When IrMoZrTi (F-43m) is calculated with r2SCAN, the ΔEf is -0.58 eV/atom.
When Nb2YLaO8 (I-4) is calculated with LDA (remark: doubtful: it includes the strain energy of another functional's geometry), the ΔEf is -3.53 eV/atom.
We ran LDA on NiSc2As (Amm2) and found that its ΔEf is -0.99 eV/atom.
We ran r2SCAN on PdNiCaSi2 (I-4m2) and found that its ΔEf is -0.71 eV/atom.
We ran r²SCAN+D3(BJ)-ATM on InGa2Al3N6 (P3m1) (remark: doubtful: it includes the strain energy of another functional's geometry) and found that its ΔEf is -1.02 eV/atom.
When Sb2Se2BrCl (Cm) is calculated with PBEsol+D3(BJ) (remark: doubtful: it includes the strain energy of another functional's geometry), the ΔEf is -0.52 eV/atom.
When HgNa2K2As2 (R-3m) is calculated with r2SCAN, the ΔEf is -0.52 eV/atom.
We ran r2SCAN on HgPdF6 (R-3) and found that its ΔEf is -1.54 eV/atom.
When Cd2SSe (Cm) is calculated with vdW-DF2, the ΔEf is -0.68 eV/atom.
We ran PET-MAD-S 1.6 (machine-learned potential) on Cd2SnPbAs4 (I-42m) and found that its ΔEf is -0.12 eV/atom.
When BAl4Sb3As2 (R3m) is calculated with SevenNet-0 (machine-learned potential), the ΔEf is -0.01 eV/atom.
We ran HSE06 on AlB2-type TaB2 (P6/mmm) and found that its ΔEf is -0.73 eV/atom. Measurements on it find a formation enthalpy of -50 kcal/mol (298 K).